Compound	Case	Functional	Remark	Result
Mo (110), bare	Mo(CO)6 adsorbed on a full inhibitor layer of acetylacetone (enol) (bound by Hacac → C5H7O2* + ½ H2; 3.3 per nm²), less one molecule per cell,, 1.54 nm² surface unit cell, gas-phase pressure of 10 Pa	transition-state theory on r2SCAN+rVV10	not checked against measurements; with estimated vibrations	log10(equilibrium coverage) of the molecularly adsorbed species at 250 °C, as a fraction of sites and with reactions neglected -8.3
W (110), bare	methoxo(methyl)bis(methylcyclopentadienyl)hafnium adsorbed on a full inhibitor layer of 3-hexyne (bound by hexyne → C6H9* + ½ H2; 3.4 per nm²), less one molecule per cell,, 1.48 nm² surface unit cell, gas-phase pressure of 10 Pa	transition-state theory on optB88-vdW//r2SCAN+rVV10	not checked against measurements; with estimated vibrations	log10(equilibrium coverage) of the molecularly adsorbed species at 250 °C, as a fraction of sites and with reactions neglected -4.6
a-SiO2 (4.1 OH/nm²)	Mo(CO)6 adsorbed on a full inhibitor layer of butyl(dimethylamino)dimethylsilane (bound by SiMe2(nBu)(NMe2) + H* → SiC6H15* + C2H7N; 2.1 per nm²), 1.45 nm² surface unit cell, gas-phase pressure of 10 Pa	transition-state theory on rev-vdW-DF2//r2SCAN+rVV10	not checked against measurements; one patch of a glass that a learned potential made; the slab has a lower form; with estimated vibrations	log10(equilibrium coverage) of the molecularly adsorbed species at 250 °C, as a fraction of sites and with reactions neglected -9.6
a-Al2O3 (7.2 OH/nm²)	MoO2Cl2 adsorbed on a full inhibitor layer of aniline (bound by aniline + OH* → C6H6N* + H2O; 4.5 per nm²), less one molecule per cell,, 1.11 nm² surface unit cell, gas-phase pressure of 10 Pa	transition-state theory on rev-vdW-DF2//r2SCAN+rVV10	not checked against measurements; one patch of a glass that a learned potential made; the slab has a lower form; with estimated vibrations	log10(equilibrium coverage) of the molecularly adsorbed species at 400 °C, as a fraction of sites and with reactions neglected -11.1
Cu2O(100) with 5.6 bridging OH per nm² (a model of copper's native oxide)	Mo(CO)6 adsorbed, 1.43 nm² cell, gas at 10 Pa	transition-state theory on HSE06-D3(BJ)//r2SCAN+rVV10	not checked against measurements	log10(equilibrium coverage) of the molecularly adsorbed species at 250 °C, as a fraction of sites and with reactions neglected -7.2
amorphous Si3N4 with surface densities of 4.3 NH2 and 4.3 NH per nm²	dicarbonyl(methylcyclopentadienyl)(nitrosyl)molybdenum adsorbed, 1.16 nm² surface unit cell, gas-phase pressure of 10 Pa	transition-state theory on r2SCAN+rVV10	not checked against measurements; one patch of a glass that a learned potential made; the slab has a lower form	log10(equilibrium coverage) of the molecularly adsorbed species at 250 °C, as a fraction of sites and with reactions neglected -6.6
amorphous Si2N2O with 1.7 NH2, 3.4 OH and 3.4 NH per nm²	tetrakis(ethylmethylamido)hafnium adsorbed, 1.18 nm² cell, gas at 10 Pa	transition-state theory on ωB97M-V//r2SCAN+rVV10	not checked against measurements; crowded by its periodic images; one patch of a glass that a learned potential made; the slab has a lower form	log10(equilibrium coverage) of the molecularly adsorbed species at 250 °C, as a fraction of sites and with reactions neglected -5.8
bare Ru(0001)	methoxo(methyl)bis(methylcyclopentadienyl)hafnium adsorbed on a full inhibitor layer of (dimethylamino)trimethylsilane (bound by SiMe3(NMe2) → SiC5H14N* + ½ H2; 1.9 per nm²), less one molecule per cell,, 1.57 nm² cell, gas at 10 Pa	transition-state theory on rev-vdW-DF2//r2SCAN+rVV10	not checked against measurements; with estimated vibrations	log10(equilibrium coverage) of the molecularly adsorbed species at 250 °C, as a fraction of sites and with reactions neglected -5.6
Cu (111), bare	bis(ethylcyclopentadienyl)ruthenium adsorbed on a full inhibitor layer of 2,2,6,6-tetramethyl-3,5-heptanedione (enol) (bound by Hthd → C11H19O2* + ½ H2; 1.3 per nm²), 1.48 nm² surface unit cell, gas-phase pressure of 10 Pa	transition-state theory on r2SCAN+rVV10	not checked against measurements; the inhibitors move aside, over an unknown barrier; with estimated vibrations	log10(equilibrium coverage) of the molecularly adsorbed species at 250 °C, as a fraction of sites and with reactions neglected -7.9
a-HfO2 (6.7 OH/nm²)	Hf(NO3)4 adsorbed, 1.19 nm² surface unit cell, gas-phase pressure of 10 Pa	transition-state theory on HSE06-D3(BJ)//r2SCAN+rVV10	not checked against measurements; a lower, reacted state exists; one patch of a glass that a learned potential made	log10(equilibrium coverage) of the molecularly adsorbed species at 250 °C, as a fraction of sites and with reactions neglected 0.0
amorphous Ta2O5 with 4.7 OH per nm²	MoCl5 adsorbed on a full inhibitor layer of ethanol (bound by EtOH + OH* → C2H5O* + H2O; 4.7 per nm²), less one molecule per cell,, 1.27 nm² cell, gas at 10 Pa	transition-state theory on r2SCAN+rVV10	not checked against measurements; it binds more strongly between the inhibitors; one patch of a glass that a learned potential made; rates may be too high at low temperature; the slab has a lower form; with estimated vibrations	log10(equilibrium coverage) of the molecularly adsorbed species at 400 °C, as a fraction of sites and with reactions neglected -5.2
pristine TiN(100)	(2,4-dimethylpentadienyl)(ethylcyclopentadienyl)ruthenium adsorbed on a full inhibitor layer of pyridine (bound by pyridine → C5H4N* + ½ H2; 4.5 per nm²), less one molecule per cell,, 1.78 nm² surface unit cell, gas-phase pressure of 10 Pa	transition-state theory on rev-vdW-DF2//r2SCAN+rVV10	not checked against measurements; its electronic state is in doubt; with estimated vibrations	log10(equilibrium coverage) of the molecularly adsorbed species at 250 °C, as a fraction of sites and with reactions neglected -10.0
a-TiO2 (4.1 OH/nm²)	tricarbonyl(trimethylenemethane)ruthenium adsorbed on a full inhibitor layer of acetic acid (bound by AcOH + OH* → C2H3O2* + H2O; 4.1 per nm²), 1.46 nm² surface unit cell, gas-phase pressure of 10 Pa	transition-state theory on ωB97M-V//r2SCAN+rVV10	not checked against measurements; one patch of a glass that a learned potential made; with estimated vibrations	log10(equilibrium coverage) of the molecularly adsorbed species at 250 °C, as a fraction of sites and with reactions neglected -6.3
a-MoO3 with 4.1 OH/nm² (Mo native oxide model)	Mo(CO)6 adsorbed, 1.46 nm² surface unit cell, gas-phase pressure of 10 Pa	transition-state theory on optB88-vdW//r2SCAN+rVV10	not checked against measurements; one patch of a glass that a learned potential made	log10(equilibrium coverage) of the molecularly adsorbed species at 250 °C, as a fraction of sites and with reactions neglected -5.6
m-ZrO2(-111) hydroxylated with 4.5 bridging OH nm⁻²	bis(ethylcyclopentadienyl)ruthenium adsorbed on a full inhibitor layer of 3-hexyne (bound by hexyne + H* → C6H11*; 3.0 per nm²), less one molecule per cell,, 1.33 nm² surface unit cell, gas-phase pressure of 10 Pa	transition-state theory on ωB97M-V//r2SCAN+rVV10	not checked against measurements; the reference layer relaxed to a lower form; with estimated vibrations	log10(equilibrium coverage) of the molecularly adsorbed species at 250 °C, as a fraction of sites and with reactions neglected -5.9
amorphous WO3 with 4.1 OH per nm² (a model of tungsten's native oxide)	(1,3-cyclohexadiene)(p-cymene)ruthenium adsorbed, 1.46 nm² cell, gas at 10 Pa	transition-state theory on optB88-vdW//r2SCAN+rVV10	not checked against measurements; an electron probably moves on adsorption; one patch of a glass that a learned potential made; the adsorbed molecule is an ion	log10(equilibrium coverage) of the molecularly adsorbed species at 250 °C, as a fraction of sites and with reactions neglected -1.6
Co (0001), bare	Hf(NO3)4 adsorbed, 0.84 nm² surface unit cell, gas-phase pressure of 10 Pa	transition-state theory on rev-vdW-DF2//r2SCAN+rVV10	this method missed its lab check on desorption; a lower, reacted state exists	log10(equilibrium coverage) of the molecularly adsorbed species at 250 °C, as a fraction of sites and with reactions neglected 0.0
Si(100)-(2×1) with H-Si-Si-H surface dimers (one H per dimer atom)	TiI4 adsorbed, 1.18 nm² surface unit cell, gas-phase pressure of 10 Pa	transition-state theory on rev-vdW-DF2//r2SCAN+rVV10	not checked against measurements	log10(equilibrium coverage) of the molecularly adsorbed species at 250 °C, as a fraction of sites and with reactions neglected -9.9